Pt_Si in PtSi(011) (Si termination, depth 3.1 Å), axes b < a < c
functional: rev-vdW-DF2
h_Pt above the clean-surface top atomic plane: -2.76 angstrom
Pt displacement from the ideal lattice site: 0.38 angstrom
shortest d(Pt–Si): 2.45 angstrom
distance from the Pt atom to its nearest Pt neighbor: 2.68 angstrom
q_Bader(Pt): -0.55 e
largest host-lattice atomic displacement u_max: 0.66 angstrom

Si0.5Ge0.5(100), with OH on each dimer's Si and H on its Ge, on alternate sides of the row, band of the Ge-H stretch of GeH bonded to three Si (one mode per cell), 1.2 nm² cell
functional: rev-vdW-DF2
remark: one random arrangement of the alloy
harmonic wavenumber: 1955 cm-1

free pair of neutral sulfur and chlorine atoms, lowest electronic state found, spin-unrestricted
functional: scalar-relativistic r2SCAN
expectation value of S² at a separation of 1 Å: 0.76
expectation value of S² at a separation of 1.1 Å: 0.76
expectation value of S² at a separation of 1.2 Å: 0.76
expectation value of S² at a separation of 1.3 Å: 0.76
expectation value of S² at a separation of 1.4 Å: 0.76
expectation value of S² at a separation of 1.5 Å: 0.76

gas-phase reaction Ge(OiPr)4 + HF → GeF(OiPr)3 + iPrOH
functional: transition-state theory on PBE0-D3(BJ)
remark: not checked against measurements; the barrier from the reactants' complex may be much higher
log10 k_eff (s⁻¹) per molecule at 100 Pa co-reactant pressure and 200 °C: 0.3
log10 k_eff (s⁻¹) per molecule at 100 Pa co-reactant pressure and 300 °C: 0.7
log10 k_eff (s⁻¹) per molecule at 100 Pa co-reactant pressure and 400 °C: 1.0